Computed values

We ran hybrid DFT (HSE06) on In2CuAg in Pm (remark: without LO-TO splitting) and found that its top optical phonon is 153 cm⁻¹.

We ran DFT (PBEsol) on AgCuAl2Se4 in I-42m (remark: doubtful) and found that its static permittivity is 10.3.

We ran DFT (LDA) on CuGaSn in F-43m and found that its density of states within about 0.2 eV of the Fermi level is 0.344 states/eV per atom, its mean Fermi velocity is 11.70 10⁵ m/s, its shear modulus (Hill average) is 24.46 GPa, its Young's modulus (Hill average) is 67.25 GPa, its elastic constant C11 is 123.7 GPa and its elastic constant C12 is 72.04 GPa.

We ran DFT (PBEsol) on Sc2HfRu2 in P-3m1 and found that its volume is 19.0 Å³ per atom.

When RbKAlF5 in Pmmm (+4.5% shear deformation between [010] and [100]) is calculated with r2SCAN+D3(BJ), the energy relative to the unstrained cell is 1.820 meV/atom and the shear stress is 0.782 GPa.

When GaAl5As6 in C222 (cell parameters taken from GaAl5P6) is calculated with M08-HX, the computed smallest direct gap is 3.847 eV.

When SrMgGa3 in I-4m2 is calculated with DFT (r2SCAN), the density is 4.854 g/cm³, the mean distance to the nearest neighbour is 2.766 Å, the lattice constant a is 4.383 Å, the lattice constant c is 11.44 Å and the mean distance from the Ga site to its first shell of neighbours is 2.684 Å.

When LiInGeF6 in P312 is calculated with DFT (PBEsol), the volume is 15.2 Å³ per atom.